First-principles data

At the r2SCAN level, Ni2Y3 in #12 shows an incompressibility of 61 GPa.